DySbTe2Se [#160]
functional: r²SCAN+rVV10
rigidity modulus: 20 GPa
Young's modulus E: 50 GPa

IrCo2 [#63]
functional: r²SCAN+rVV10
rigidity modulus: 104 GPa
Young's modulus E: 275 GPa